Simulation summary

Compound; Space group; Case; Functional; Surface energy [J/m2]
tin antimonide (SnSb); P4/mmm, No. 123; (100) slab, film 9.3 angstroms in thickness; PW91; 0.34